First-principles data

GeSi4C4Sn [P3m1] was studied in r2SCAN, where its a-axis lattice constant equals 3.307 Å, its lattice parameter c equals 13.94 Å, its mass per unit volume equals 4.424 g/cm³ and its ⟨d_NN⟩ equals 1.938 Å.
boron nitride [Fmm2, #42] ((010) in-plane biaxial strain of +4.5%) was studied in rev-vdW-DF2, where its minimum optical phonon frequency ω_min at the Γ point (imaginary modes negative) equals 749.8 cm^-1.
ordered InSb0.75P0.25 [P-43m, #215] was studied in r2SCAN+D3(BJ), where its E_form equals -0.2 eV/atom.
SnGe2HfO8 [Cmm2, #35] was studied in PET-MAD-S 1.6 (machine-learned potential) (remark: without LO-TO splitting), where its highest Γ-point phonon frequency equals 827 cm^-1.
Within PET-OMAD-S (machine-learned potential), BaSrZrSnO6 [F-43m, #216] is found to have an atomic volume of 14 Å3/atom.
TaZn2 [P63/mmc] was studied in PET-MAD-S 1.6 (machine-learned potential), where its atomic volume equals 15 Å3/atom.
Within r2SCAN, half-Heusler LuNiBi is found to have a computed minimum direct energy gap of 0.458 eV.
AgCuCl2 [P3m1, #156] ((0001) in-plane biaxial strain of -2.4%) was studied in PBE, where its atomic volume equals 23 Å3/atom.